{"compound": "ZrScN2", "space_group": "R-3m, rhombohedral", "method": "DFT (r2SCAN)", "crystallographic density Dx [g/cm^3]": 5.82, "energy above the lowest-energy combination of other phases [meV per atom]": 11, "E_coh [eV atom⁻¹]": 6.91, "density of states at the Fermi level [per eV per atom]": 0.24}
{"compound": "Ca2Sr2As2O", "space_group": "I4/mmm, tetragonal", "method": "DFT (r2SCAN)", "crystallographic density Dx [g/cm^3]": 4.07, "energy above the lowest-energy combination of other phases [meV per atom]": -78, "E_coh [eV atom⁻¹]": 4.32}
{"compound": "IrAsS", "space_group": "Pca21, orthorhombic", "method": "DFT (r2SCAN)", "crystallographic density Dx [g/cm^3]": 10.13, "energy above the lowest-energy combination of other phases [meV per atom]": -166, "E_coh [eV atom⁻¹]": 5.02, "lab value": "IrAsS (pyrite type, Pa-3): density = 10.23 g/cm³ (298 K, X-ray density)"}
{"compound": "In3Pt2", "space_group": "P-3m1, trigonal", "method": "r²SCAN+rVV10", "crystallographic density Dx [g/cm^3]": 12.29, "energy above the lowest-energy combination of other phases [meV per atom]": 0, "E_coh [eV atom⁻¹]": 4.63, "density of states at the Fermi level [per eV per atom]": 0.21}
{"compound": "Sn2Cu2Pr", "space_group": "P4/nmm, tetragonal", "method": "DFT (r2SCAN)", "crystallographic density Dx [g/cm^3]": 7.96, "energy above the lowest-energy combination of other phases [meV per atom]": -19, "density of states at the Fermi level [per eV per atom]": 0.33}
{"compound": "V5Cr", "space_group": "Cmmm", "method": "DFT (r2SCAN)", "crystallographic density Dx [g/cm^3]": 6.51, "E_coh [eV atom⁻¹]": 4.46, "density of states at the Fermi level [per eV per atom]": 1.26}
{"compound": "Cd4TeSeS2", "space_group": "I-42m", "method": "DFT (r2SCAN)", "crystallographic density Dx [g/cm^3]": 5.25, "energy above the lowest-energy combination of other phases [meV per atom]": 25, "E_coh [eV atom⁻¹]": 2.59}
{"compound": "Rh2La4Br3", "space_group": "R-3m, rhombohedral", "method": "r²SCAN+D4", "crystallographic density Dx [g/cm^3]": 6.06, "energy above the lowest-energy combination of other phases [meV per atom]": 35, "density of states at the Fermi level [per eV per atom]": 0.56}
{"compound": "Be2BaN2", "space_group": "I4/mcm, tetragonal", "method": "DFT (r2SCAN)", "crystallographic density Dx [g/cm^3]": 4.53, "energy above the lowest-energy combination of other phases [meV per atom]": -109, "E_coh [eV atom⁻¹]": 4.99}
{"compound": "Ti2Sc2N3", "space_group": "R-3m, rhombohedral", "method": "DFT (r2SCAN)", "crystallographic density Dx [g/cm^3]": 4.57, "energy above the lowest-energy combination of other phases [meV per atom]": 46, "E_coh [eV atom⁻¹]": 6.37, "density of states at the Fermi level [per eV per atom]": 0.38}
{"compound": "ZnAgCa3", "space_group": "Pmc21, orthorhombic", "method": "DFT (r2SCAN)", "crystallographic density Dx [g/cm^3]": 3.40, "energy above the lowest-energy combination of other phases [meV per atom]": 4, "E_coh [eV atom⁻¹]": 2.36, "density of states at the Fermi level [per eV per atom]": 0.58}
{"compound": "Ni7Ge", "space_group": "Fm-3m, cubic", "method": "DFT (r2SCAN)", "crystallographic density Dx [g/cm^3]": 9.28, "energy above the lowest-energy combination of other phases [meV per atom]": 21, "E_coh [eV atom⁻¹]": 4.66, "density of states at the Fermi level [per eV per atom]": 0.85}
{"compound": "NbTaB3", "space_group": "Cmcm, orthorhombic", "method": "DFT (r2SCAN)", "crystallographic density Dx [g/cm^3]": 10.16, "energy above the lowest-energy combination of other phases [meV per atom]": -4, "E_coh [eV atom⁻¹]": 7.41, "density of states at the Fermi level [per eV per atom]": 0.26}
{"compound": "ScTiN", "space_group": "Pmc21", "method": "DFT (r2SCAN)", "crystallographic density Dx [g/cm^3]": 4.19, "energy above the lowest-energy combination of other phases [meV per atom]": 178, "E_coh [eV atom⁻¹]": 5.79, "density of states at the Fermi level [per eV per atom]": 0.26}
{"compound": "La2ZnTiO6", "space_group": "P21/c", "method": "DFT (PBEsol)", "crystallographic density Dx [g/cm^3]": 6.65, "energy above the lowest-energy combination of other phases [meV per atom]": 5}
{"compound": "Fe2La2BaO7", "space_group": "I4/mmm, tetragonal", "method": "DFT (r2SCAN)", "crystallographic density Dx [g/cm^3]": 6.61, "energy above the lowest-energy combination of other phases [meV per atom]": -10, "E_coh [eV atom⁻¹]": 6.09}